Calculated properties

Q: What does PBEsol give for the (100) surface plane of DyRuAsO [P4/nmm] (t_film = 4.0 Å)?
A: The electronic DOS in a window of about ±0.2 eV centered on the Fermi energy is 1.915 states/eV per atom and the spin polarisation in the vicinity of the Fermi level is -81.15 %.

Q: What does PET-MAD-S 1.6 (machine-learned potential) give for a neutral Te interstitial in Zn6S3Se2Te [Cm] (36-atom cell, from the pure elements)?
A: The energy of formation is 3.24 eV.

Q: What does r²SCAN give for PbCdSn2Te4 [C2/m]?
A: The cell parameter a is 14.77 Å, the length of lattice vector b is 4.501 Å, the c lattice constant is 7.801 Å, the density ρ is 6.933 g/cm3, the mean distance to the closest neighbouring atom is 3.123 Å and the ∠(a, c) of the conventional cell is 99.75 deg.

Task: estimate the r²SCAN result for O substituting for N in Y2ScAlN4 [I-4] (25% O).
Answer: cell parameter a 5.022 Å, c lattice constant 9.494 Å, ⟨d⟩ from the doped site to its 4 NNs 2.181 Å and per-atom volume change ΔV/V_0 -0.441 %

Task: estimate the MACE-MPA-0 (machine-learned potential) result for MnPb₂ [I4/mcm] (remark: not the ground state).
Answer: G_VRH 15.82 GPa, VRH Young's modulus 42.42 GPa, stiffness matrix element C11 63.59 GPa, stiffness matrix element C12 35.91 GPa, stiffness matrix element C13 33.19 GPa and stiffness matrix element C33 67.58 GPa

Q: What does PBEsol give for ScFe6Ge4 [R-3m] (remark: not the ground state)?
A: The compression modulus is 161 GPa.

Task: estimate the vdW-DF-cx result for a Bi atom occupying a Si lattice site (Bi_Si) (6-fold site) in BaSi₄O₉ [P6̄c2] (1 out of 8).
Answer: ΔE_sub 6.94 eV

Task: estimate the PBEsol result for CaCuPtGe₂ [I4̄m2].
Answer: stiffness matrix element C33 160.2 GPa, stiffness matrix element C44 27.45 GPa, ν_VRH 0.368, aggregate compressional wave velocity V_P 4.057 km s⁻¹, transverse elastic wave velocity in the polycrystal 1.854 km s⁻¹ and Debye temperature from elastic constants 238.2 K

Q: What does rev-vdW-DF2 give for a 2D slab of ordered Hf₀.₇₅Ti₀.₂₅Te₂ [R3̄m] (number of layers: 1)?
A: The cleavage energy E_cl is 0.33 J/m^2.

Task: estimate the r²SCAN result for Ir₄Ni₂Pd₃ [Immm].
Answer: avg. distance from Pd to its 12 NNs 2.693 Å

Q: What does PBEsol give for the (100) surface of InMnF3 [C2/m] (16.2 Å film) (remark: not the ground state)?
A: The net magnetic moment μ is 1.00 μB per atom.

Task: estimate the MS-PBEl result for In substituting for Mg (next to 4 Mg and 4 Zr) in Mg2ZrRh [F-43m] (1 in 16) (remark: doubtful: it includes the strain energy of another functional's geometry).
Answer: ΔE_sub -0.70 eV